Calculated properties

Within PBEsol on HSE06 geometries, Mn on Si's site in zinc-blende SiGe (F-43m) (an ordered alloy, charge +1, spin 1, about Td symmetry, nucleus: Ge with 3 Si at 2.39 Å and 1 Mn at 2.51 Å, 2.51 Å from the atom with the most spin, mean of 4 alike) (remark: may be spin-contaminated; the isotropic part lacks core polarization) is found to have a ⁷³Ge Fermi contact hyperfine interaction of 13.5 MHz and a ⁷³Ge anisotropic hf coupling A_aniso (A∥ = A_iso + 2A_aniso) of 3.11 MHz.
Within r2SCAN on HSE06 geometries, a Ti-on-Ge substitution in α-quartz germanium dioxide (charge +1, spin 1/2, about C1 symmetry, nucleus: Ge with 4 O at 1.73 to 1.76 Å, 4.22 Å from the atom with the most spin) (remark: a lower, rearranged state exists; the isotropic part lacks core polarization) is found to have a ⁷³Ge Fermi contact hyperfine interaction of 2.54 MHz and a ⁷³Ge anisotropic hf coupling A_aniso (A∥ = A_iso + 2A_aniso) of -0.04 MHz.
Within DD-PBE0 on HSE06 geometries, Bi on Ge's site next to a vacancy of Ge in diamond-cubic Ge (Fd-3m) (at the measured lattice, charge -2, spin 1/2, about Cs symmetry, nucleus: Ge with 4 Ge at 2.46 to 2.52 Å, 2.52 Å from the atom with the most spin, mean of 2 alike) (remark: probably depends on the cell's size; sensitive to the k-mesh; the isotropic part lacks core polarization) is found to have a ⁷³Ge Fermi contact hyperfine interaction of -13.9 MHz and a ⁷³Ge anisotropic hf coupling A_aniso (A∥ = A_iso + 2A_aniso) of -2.58 MHz.